Q: What does DFT-HSE06 give for CaVAs2O7 [P21/c]?
A: The calculated Eg (direct) is 3.79 eV.

Task: estimate the DFT-r2SCAN result for hafnium nickel iridium silicide (Hf2Ni3IrSi4) [P-4m2].
Answer: ρλ figure of merit along the worst transport axis 23.0 ×10⁻¹⁶ Ω m²

Task: estimate the DFT-r2SCAN result for the Y-Co compound YCo3 [R-3m].
Answer: real relative permittivity (n² − k²) at 633 nm -2.4 and imaginary part of the dielectric function at 633 nm 25

Q: What does DFT-r2SCAN give for cesium rhodium oxide (Cs4RhO5) [I4]?
A: The ΔEf is -1.21 eV atom⁻¹.

Q: What does DFT-r2SCAN give for rubidium tetrafluoroberyllate (Rb2BeF4) [Pnma]?
A: The C11 is 56.9 GPa, the C12 is 23.0 GPa, the C13 is 23.8 GPa, the C22 is 53.1 GPa, the C23 is 18.8 GPa and the C33 is 51.7 GPa.

Task: estimate the r²SCAN+U result for zinc vanadium fluoride (ZnVF6) [C2/m].
Answer: magnetic moment per atom 0.12 μ_B/atom

Q: What does DFT-HSE06 give for C14 TiFe2?
A: The calculated E_gap is 0.00 eV.

Q: What does DFT-r2SCAN give for CuZnPu2O8 [Cmmm]?
A: The volume is 12.1 Å3/atom.